Simulation summary

formula; space group; functional; E − E(C2 order, 50% unlike pairs) [meV/atom]
monoclinic Cu2B2S3Se; Pc, #7; DFT-HSE06; 3.255